Computed values

Q: What does PBEsol on HSE06 geometries give for Mg on In's site next to Mo on In's site in bixbyite In2O3 (Ia-3) (charge +1, spin 1/2, on the In site with 6 O at a mean 2.18 Å and the In site with 6 O at a mean 2.19 Å, about C1 symmetry, nucleus: In with 6 O at 2.12 to 2.27 Å, 3.4 Å from the atom with the most spin) (remark: the isotropic part lacks core polarization)?
A: The A_iso(¹¹⁵In) is 285 MHz and the anisotropic ¹¹⁵In hyperfine interaction constant b (A∥ = a + 2b) is 5.70 MHz.

Q: What does DD-PBE0 on HSE06 geometries give for indium replacing hafnium in orthorhombic hafnium oxide (Pca21, #29) (charge 0, spin 1/2, about C1 symmetry, nucleus: In with 7 O at 2.07 to 2.47 Å, part of the defect, 2.47 Å from the atom with the most spin) (remark: a lower, rearranged state exists; the electron may be partly the host's own; the isotropic part lacks core polarization)?
A: The A_iso(¹¹⁵In) is -97.4 MHz and the anisotropic ¹¹⁵In hyperfine interaction constant b (A∥ = a + 2b) is 2.45 MHz.

Q: What does HSE06 give for Ga on Sn's site next to In on Sn's site in rutile SnO2 (P42/mnm) (charge -1, spin 1/2, about Cs symmetry, nucleus: In with 6 O at 2.11 to 2.28 Å, part of the defect, 2.28 Å from the atom with the most spin) (remark: the isotropic part lacks core polarization)?
A: The A_iso(¹¹⁵In) is -54.5 MHz and the anisotropic ¹¹⁵In hyperfine interaction constant b (A∥ = a + 2b) is -2.04 MHz.

Q: What does r²SCAN on HSE06 geometries give for the cadmium-cadmium pair (Cd_In–Cd_In) in zinc blende indium phosphide (F-43m, #216) (charge -1, spin 1/2, about C2v symmetry, nucleus: In with 4 P at 2.52 to 2.57 Å, 2.52 Å from the atom with the most spin, mean of 2 alike) (remark: probably depends on the cell's size; the isotropic part lacks core polarization; in a test radical the isotropic part was over 25% off the all-electron value)?
A: The A_iso(¹¹⁵In) is -59.9 MHz and the anisotropic ¹¹⁵In hyperfine interaction constant b (A∥ = a + 2b) is -1.81 MHz.

Q: What does PBEsol on HSE06 geometries give for the tungsten-magnesium pair (W_In–Mg_Zn) in monoclinic IGZO (P2/m, #10) (Ga and Zn ordered in rows, charge +1, spin 1, on the In site with 6 O at a mean 2.19 Å, about C1 symmetry, nucleus: In with 6 O at 2.15 to 2.23 Å, 3.32 Å from the atom with the most spin) (remark: sensitive to the k-mesh; the isotropic part lacks core polarization)?
A: The A_iso(¹¹⁵In) is 432 MHz and the anisotropic ¹¹⁵In hyperfine interaction constant b (A∥ = a + 2b) is 2.68 MHz.

Task: estimate the DD-PBE0 on HSE06 geometries result for the nickel-indium pair (Ni_i–In_Si) in diamond cubic silicon (charge 0, spin 1/2, about Cs symmetry, nucleus: In with 4 Si at 2.48 to 2.68 Å and 1 Ni at 2.53 Å, part of the defect, 2.53 Å from the atom with the most spin) (remark: the isotropic part lacks core polarization).
Answer: A_iso(¹¹⁵In) -19.7 MHz and anisotropic ¹¹⁵In hyperfine interaction constant b (A∥ = a + 2b) 59.3 MHz

Task: estimate the HSE06 result for the fluorine-indium pair (F_i–In_Ga) in wurtzite gallium nitride (P63mc, #186) (charge 0, spin 1/2, about C1 symmetry, nucleus: In with 4 N at 2.12 to 2.14 Å, part of the defect, 3.44 Å from the atom with the most spin) (remark: this charge is never the stable one; the isotropic part lacks core polarization).
Answer: A_iso(¹¹⁵In) -1.33 MHz and anisotropic ¹¹⁵In hyperfine interaction constant b (A∥ = a + 2b) 0.34 MHz

Q: What does HSE06 give for In on Ga's site next to a vacancy of O in beta-Ga2O3 (C2/m) (charge +1, spin 1/2, on the Ga site with 4 O at a mean 1.84 Å and the O site with 3 Ga at a mean 1.91 Å, about Cs symmetry, nucleus: In with 3 O at 2.05 to 2.07 Å, part of the defect and with the most spin) (remark: this charge is never the stable one; the isotropic part lacks core polarization)?
A: The A_iso(¹¹⁵In) is 4599 MHz and the anisotropic ¹¹⁵In hyperfine interaction constant b (A∥ = a + 2b) is 120 MHz.